{"formula": "AgYCl6", "sg": "C2", "xc": "r2SCAN+rVV10", "formation enthalpy [eV per atom]": -1.49}